An O atom (bonded to 3 In and 1 Zn; 3.16 Å from the defect) at interstitial H (charge +1; as a hydroxyl; nearest metals Zn at 2.4 Å, In at 2.6 Å, Ga at 2.6 Å, In at 2.8 Å and In at 2.9 Å) in amorphous InGaZnO<sub>4</sub> quenched at 270 K/ps was studied in r2SCAN (remark: not checked against measurements; a learned potential made the glass; without the cell's charged background, about 0.2 eV higher per unit of positive charge; with the core hole its sign may differ), where its O 1s XPS binding energy shift (initial-state approximation) referenced to the mean of all O sites in the defect-free film equals 0.24 eV and its defect-induced initial-state shift in the O 1s binding energy of the same atom equals 0.07 eV.